DFT results

- Ba2GaO3Br (P4/nmm): GW (G0W0 from PBE) calculated VBM–CBM gap 3.06 eV
- ordered Hg0.2Zn0.8Te (R3m), at 0.5 GPa: HSE06 hybrid DFT calculated VBM–CBM gap 1.32 eV
- IrNi5 (Cmmm), -2.25% biaxial strain in the (010) plane: BEEF-vdW calculated VBM–CBM gap 0.00 eV
- ordered Mg0.75Cd0.125Zn0.125Te (P4/mmm): r²SCAN+D4 calculated VBM–CBM gap 0.00 eV
- ordered Mg0.75Zn0.25Se0.25Te0.75 (Pm): HSE03 calculated VBM–CBM gap 2.18 eV
- Cs2LiAlCl6 (Fm-3m), on the lattice of Cs2LiScCl6: DD-RSH-CAM calculated VBM–CBM gap 7.04 eV
- ordered Cd0.2Hg0.4Zn0.4Te (R3m): HISS+SOC calculated VBM–CBM gap 0.93 eV
- Sr2CdBi2 (Cmc2_1): r²SCAN+SOC calculated VBM–CBM gap 0.00 eV
- NiSi2 (Fm-3m), +3.6% biaxial strain in the (111) plane: HSE06 hybrid DFT calculated VBM–CBM gap 0.00 eV
- NaCd2AlS4 (I-42m), on the lattice of NaMg2AlS4: HSE06 hybrid DFT calculated VBM–CBM gap 3.29 eV
- ordered Zr0.5Ti1.5ZnN (Pm): optPBE-vdW calculated VBM–CBM gap 0.00 eV
- B2AsP (P-4m2): CAM-B3LYP calculated VBM–CBM gap 4.67 eV
- Mo2NiGa (F-43m): HSEsol calculated VBM–CBM gap 0.00 eV
- ordered Si0.5Sn0.5 (Amm2): DFT (PBEsol) calculated VBM–CBM gap 0.00 eV
- Au3Cu5 (Cmmm): vdW-DF-cx calculated VBM–CBM gap 0.00 eV
- Cs2AuI (Cmcm): DD-r²SCANH calculated VBM–CBM gap 2.19 eV
- Cs2H2FCl3 (Fmm2), -2.4% uniaxial strain along [100]: DFT (PBEsol) calculated VBM–CBM gap 5.00 eV
- zinc-blende aluminum phosphide, +0.5% biaxial strain in the (110) plane: r²SCANh calculated VBM–CBM gap 2.37 eV [measured: unstrained AlP (zincblende, F-43m): band gap 2.52 eV (300 K, indirect)]
- Ca3NBi (P6_3/mmc): PBEsol+D3 calculated VBM–CBM gap 0.43 eV
- hexagonal lanthanum oxide: DFT-LDA calculated VBM–CBM gap 3.74 eV [measured: band gap 5.9 eV]
- Y5Mg (P-6m2), on the lattice of Ca5Mg: HSE06 hybrid DFT calculated VBM–CBM gap 0.00 eV
- ordered Ga2.5Al0.5N2As (P3m1): MGGAC calculated VBM–CBM gap 0.00 eV
- SrCu2 (P6/mmm): DFT-LDA calculated VBM–CBM gap 0.00 eV
- ordered Ga0.75Al0.25P0.5As0.5 (Cmm2): HSE06 hybrid DFT calculated VBM–CBM gap 1.93 eV
- ScCu4Sn (F-43m): DFT (PBEsol) calculated VBM–CBM gap 0.00 eV
- RbNbCl6 (R-3), at 8 GPa: WC calculated VBM–CBM gap 1.87 eV
- FeIn3 (P4_2/mnm), on the lattice of RuIn3: HSE06 hybrid DFT calculated VBM–CBM gap 0.00 eV
- ordered Na2.5Li0.5Sb (P4/mmm): r2SCAN meta-GGA calculated VBM–CBM gap 1.04 eV
- Li2ZnGeS4 (I-42m): HSE06 hybrid DFT calculated VBM–CBM gap 3.41 eV [measured: Li2ZnGeS4 (β, monoclinic, Pc): band gap 3.49 eV]
- In2Al3GaP4Sb2 (Cm): DFT-LDA calculated VBM–CBM gap 0.00 eV
- NiPtGeO6 (Cm): HSE06 hybrid DFT calculated VBM–CBM gap 2.24 eV
- Au2CuSn (R3m), -1.5% biaxial strain in the (10-10) plane, other dimensions held: DFT (PBEsol) calculated VBM–CBM gap 0.00 eV